Simulation summary

compound & system & method & result \\
\hline
second intermediate (Int2) in aqueous HF$_2$⁻ cleavage of the Si-Si bond in the Si(OH)$_3$-SiF$_3$ silicon cluster model & 3 further explicit waters, etchant at 1 mol/L, associative path; at this point: with the bond broken and a new group on the center & ωB97M-V/SMD//B3LYP-D4 & IAO partial charge of the central Si 2.00 e; leaving Si atom charge (IAO) 0.97 e; Si-F Wiberg bond order (new bond) 0.61 \\
second reaction intermediate (IM2) in the aqueous-phase Si–Ge scission of the SiGe model cluster Si(GeH$_3$)(OH)$_2$-GeH$_3$ by HF & 2 further explicit waters, etchant at 1 mol/L, associative path; at this point: with the bond broken and a new group on the center & ωB97M-V/SMD//B3LYP-D4 & IAO partial charge of the central Si 1.60 e; leaving Ge atom charge (IAO) -0.33 e; Si-F Wiberg bond order (new bond) 0.61 \\
fourth intermediate in the aqueous cleavage of the Si-Si bond of SiHF2-SiH3 (a cluster model of silicon) by NH2O⁻ & 3 further explicit waters, etchant at 1 mol/L, associative path; at this point: with the bond broken and a new group on the center & ωB97M-V/SMD//B3LYP-D4 & IAO partial charge of the central Si 1.72 e; leaving Si atom charge (IAO) -0.29 e \\
third transition state in the aqueous cleavage of the Si-Si bond of Si(OH)F-Si on an edge of a ten-atom cage cut from silicon and capped with H, as on a (100) face (a cluster model of silicon) by water (helped by H3PO4) & 3 further explicit waters, etchant at 1 mol/L, associative path; at this point: H transfer & ωB97M-V/SMD//B3LYP-D4 & IAO partial charge of the central Si 1.59 e; leaving Si atom charge (IAO) -0.22 e \\